Relaxed structures from a DFT study of the reaction Ni(CH2CHCH2)(Cp)* → Ni(Cp)* + CH2CHCH2* on Al/Ni-terminated NiAl(110) precovered with 2.1 CH3CH(CH2)CH3 per nm²

They can include metastable forms and reference structures, such as a clean host or a free molecule. Learned potentials proposed many of the starting structures, and made any amorphous part.

A slab (Al32C8H18Ni32), relaxed in rev-vdW-DF2 with the first 32 atoms held:
90
Lattice="9.9787 0 0 -3.3262 9.408 0 0 0 25" pbc="T T F"
Ni 0 0 6
Al 2.495 0 6
Ni 4.989 0 6
Al 7.484 0 6
Al -0.832 2.352 6
Ni 1.663 2.352 6
Al 4.158 2.352 6
Ni 6.652 2.352 6
Ni -1.663 4.704 6
Al 0.832 4.704 6
Ni 3.326 4.704 6
Al 5.821 4.704 6
Al -2.495 7.056 6
Ni 0 7.056 6
Al 2.495 7.056 6
Ni 4.989 7.056 6
Al 0.832 1.176 8.037
Ni 3.326 1.176 8.037
Al 5.821 1.176 8.037
Ni 8.316 1.176 8.037
Ni 0 3.528 8.037
Al 2.495 3.528 8.037
Ni 4.989 3.528 8.037
Al 7.484 3.528 8.037
Al -0.832 5.88 8.037
Ni 1.663 5.88 8.037
Al 4.158 5.88 8.037
Ni 6.653 5.88 8.037
Ni -1.663 8.232 8.037
Al 0.832 8.232 8.037
Ni 3.326 8.232 8.037
Al 5.821 8.232 8.037
Al 7.499 0.003 10.047
Al -0.819 2.34 10.034
Al 5.837 4.718 10.021
Ni 8.317 4.696 10.01
Al -2.488 7.049 10.043
Ni -0.013 7.036 9.991
Al 2.504 7.051 10.011
Ni 5.005 7.059 10.006
Ni -3.321 9.393 10.012
Al 2.506 0.002 10.069
Ni 5.018 0.014 10.076
Al 4.167 2.337 10.101
Ni 6.647 2.341 10.073
Ni 1.708 2.371 10.145
Al 0.836 4.684 10.071
Ni 3.316 4.673 10.082
Ni 5.053 3.633 11.924
Ni 1.695 5.923 11.924
Ni 3.346 8.21 11.923
Ni 3.335 1.115 12.046
Ni 8.333 1.169 11.97
Ni -0.035 3.47 11.957
Ni 6.678 5.882 11.97
Ni -1.666 8.18 11.974
Al 0.83 1.114 12.125
Al -0.814 5.853 12.143
Al 4.192 5.913 12.111
Al 0.823 8.165 12.063
Al 7.508 3.532 12.157
Al 5.828 8.223 12.166
Al 5.863 1.154 12.274
Al 2.508 3.556 12.401
H 3.566 1.306 13.872
C 4.696 1.249 13.99
H 4.916 2.233 14.445
H 0.943 3.461 14.404
C 2.034 3.664 14.4
H 2.11 5.829 14.417
H 1.628 8.552 14.475
H 4.464 4.942 14.741
H 7.141 0.258 14.886
H 2.497 2.825 14.95
C 4.962 0.121 15.01
C 2.304 4.992 15.126
C 6.343 0.273 15.646
C 3.76 5.093 15.579
H -0.454 9.312 15.608
H 0.302 5.191 15.974
H 3.978 6.076 16.027
C 3.859 0.069 16.07
H 6.412 1.23 16.19
H 3.982 4.317 16.331
C 1.35 5.184 16.31
H 3.213 8.869 16.363
H 3.817 1.016 16.634
H 1.548 6.134 16.833
H 0.71 8.662 16.789
H 1.466 4.364 17.038
